Task: estimate the DFT-PBEsol result for indium-doped tetragonal ZrO2 (space group P42/nmc) with In on 6.25% of its cation sites and compensating vacancies on 1.56% of its O sites (lattice-matched to the polar phase's (111) plane under -2% biaxial strain, own minimum-energy orientation, cation disorder from a single Zr30In2O63 SQS) (remark: the same calculation in r2SCAN+rVV10 missed its lab check).
Answer: energy relative to the polar Pca21 film -8.4 meV per formula unit

Q: What does DFT (r2SCAN) give for polar orthorhombic (Pca21) ZrO2 with Ce on 12.5% of the cation sites (clamped to the polar phase's (111) plane at +2% biaxial strain, in its own lowest orientation, one quasi-random Zr28Ce4O64 cell) (remark: not checked against measurements)?
A: The energy relative to the polar Pca21 film is 0.0 meV per formula unit.